{"formula": "C (carbon)", "case": "two-dimensional (2D) nanosheet, uniaxial strain εyy = +4%, y in-plane and ⊥ shortest lattice vector", "xc": "AM05", "lowest optical phonon at the zone centre (negative if imaginary) [cm⁻¹]": 877.3}
{"formula": "Sb2Te3", "sg": "R-3m", "case": "+1.5% uniaxial strain along [11-20]", "xc": "PET-OMAD-S+D3(BJ) (machine-learned potential)", "lowest optical phonon at the zone centre (negative if imaginary) [cm⁻¹]": 57.94}
{"formula": "Ge3Si", "sg": "P6_3mc", "case": "applied [0001]–[1-100] shear of +4.5%", "xc": "Tersoff (force field)", "lowest optical phonon at the zone centre (negative if imaginary) [cm⁻¹]": 71.63}
{"formula": "wurtzite CdS", "sg": "P63mc", "case": "-1% biaxial strain in the (10-10) plane", "xc": "vdW-DF-cx", "lowest optical phonon at the zone centre (negative if imaginary) [cm⁻¹]": 32.58}
{"formula": "BaAl2SnO6", "sg": "I-42m", "xc": "rigid-ion Morse (force field)", "lowest optical phonon at the zone centre (negative if imaginary) [cm⁻¹]": -154.1}
{"formula": "MoSe2 (molybdenum(IV) selenide)", "case": "two-dimensional (2D) nanosheet, isotropic in-plane strain of +2%", "xc": "GFN1-xTB (tight binding)", "lowest optical phonon at the zone centre (negative if imaginary) [cm⁻¹]": 135.9}
{"formula": "trigonal tellurium", "sg": "P3_121", "case": "applied [1-100]–[0001] shear of +4.5%", "xc": "PBE+D3", "lowest optical phonon at the zone centre (negative if imaginary) [cm⁻¹]": 76.52}
{"formula": "CuPt-type InGaAs2", "xc": "MACE-MPA-0 (machine-learned potential)", "lowest optical phonon at the zone centre (negative if imaginary) [cm⁻¹]": 48.71}
{"formula": "PbAlAsSe", "sg": "P4/mmm", "xc": "DFT-PBE", "lowest optical phonon at the zone centre (negative if imaginary) [cm⁻¹]": -107.8}
{"formula": "In4S5Se", "sg": "C2", "case": "+0.5% strain applied along the [100] axis", "xc": "PET-OMAD-S (machine-learned potential)", "lowest optical phonon at the zone centre (negative if imaginary) [cm⁻¹]": 56.16}
{"formula": "Cu2ScGaO4", "sg": "Imm2", "xc": "SevenNet-0 (machine-learned potential)", "lowest optical phonon at the zone centre (negative if imaginary) [cm⁻¹]": 35.12}
{"formula": "Na2PdC2", "sg": "P-3m1", "case": "+2% (0001) biaxial strain", "xc": "DFT-PBEsol", "lowest optical phonon at the zone centre (negative if imaginary) [cm⁻¹]": 82.42}
{"formula": "ScInN2", "sg": "R-3m", "case": "-1.2% (0001) biaxial strain", "xc": "DFT-PBEsol", "lowest optical phonon at the zone centre (negative if imaginary) [cm⁻¹]": 137.2}
{"formula": "BaPbTi2O6", "sg": "Amm2", "xc": "DFT-PBEsol", "lowest optical phonon at the zone centre (negative if imaginary) [cm⁻¹]": 54.04, "mean electronic relative permittivity": 6.587, "long-wavelength refractive index (mean over directions)": 2.566}
{"formula": "Al3As2Sb", "sg": "P3m1", "xc": "DFT-PBE", "lowest optical phonon at the zone centre (negative if imaginary) [cm⁻¹]": 54.15}
{"formula": "cubic perovskite lead metastannate", "xc": "RPBE", "lowest optical phonon at the zone centre (negative if imaginary) [cm⁻¹]": -128.7}
{"formula": "thortveitite-type magnesium diarsenate", "xc": "DFT-PBEsol", "remark": "doubtful", "lowest optical phonon at the zone centre (negative if imaginary) [cm⁻¹]": -95.79}
{"formula": "Pb2HfSnO6", "sg": "Pmm2", "xc": "MACE-MPA-0 (machine-learned potential)", "lowest optical phonon at the zone centre (negative if imaginary) [cm⁻¹]": -62.02}
{"formula": "AlBAs2", "sg": "R3m", "xc": "DFT-PBEsol", "lowest optical phonon at the zone centre (negative if imaginary) [cm⁻¹]": 85.21}
{"formula": "Cu2CdO4", "sg": "R3m", "xc": "SevenNet-0 (machine-learned potential)", "lowest optical phonon at the zone centre (negative if imaginary) [cm⁻¹]": -118.8}
{"formula": "GaAl2PAs2", "sg": "P3m1", "case": "at 1 GPa", "xc": "DFT-PBEsol", "lowest optical phonon at the zone centre (negative if imaginary) [cm⁻¹]": 59.74, "mean electronic relative permittivity": 10.18}
{"formula": "Ru3Cu", "sg": "Pmm2", "xc": "DFT-PBEsol", "lowest optical phonon at the zone centre (negative if imaginary) [cm⁻¹]": 129.1}
{"formula": "hexagonal vanadium diboride", "xc": "DFT-PBE", "lowest optical phonon at the zone centre (negative if imaginary) [cm⁻¹]": 469.1}
{"formula": "NbSnC2", "sg": "P-4m2", "xc": "MACE-MPA-0 (machine-learned potential)", "lowest optical phonon at the zone centre (negative if imaginary) [cm⁻¹]": 89.63}
{"formula": "Sc2Ga2YN5", "sg": "I-4m2", "xc": "SevenNet-l3i5 (machine-learned potential)", "lowest optical phonon at the zone centre (negative if imaginary) [cm⁻¹]": 88.29}
{"formula": "Cs2VPbCl6", "sg": "Fm-3m", "case": "constrained to the Cs2VPbBr6 lattice", "xc": "PET-OMat-S (machine-learned potential)", "lowest optical phonon at the zone centre (negative if imaginary) [cm⁻¹]": -25.75}
{"formula": "SiGe", "sg": "Pmma", "xc": "BLYP", "lowest optical phonon at the zone centre (negative if imaginary) [cm⁻¹]": 108.3}
{"formula": "Nb3WS8", "sg": "Imm2", "xc": "GFN1-xTB (tight binding)", "remark": "doubtful: this method may have relaxed the cell to another structure than the given one", "lowest optical phonon at the zone centre (negative if imaginary) [cm⁻¹]": -80.94}
{"formula": "LiAuSb", "sg": "P4/nmm", "xc": "MACE-MPA-0 (machine-learned potential)", "lowest optical phonon at the zone centre (negative if imaginary) [cm⁻¹]": -39.15}
{"formula": "KNaNb2O6 (NKN)", "sg": "R3m", "xc": "SevenNet-0 (machine-learned potential)", "lowest optical phonon at the zone centre (negative if imaginary) [cm⁻¹]": -39.40}
{"formula": "MgCd2ZnO4", "sg": "P3m1", "xc": "DFT-PBEsol", "lowest optical phonon at the zone centre (negative if imaginary) [cm⁻¹]": 35.51}
{"formula": "NaAgSc2Te4", "sg": "P4/mmm", "xc": "DFT (r2SCAN)", "lowest optical phonon at the zone centre (negative if imaginary) [cm⁻¹]": -38.77}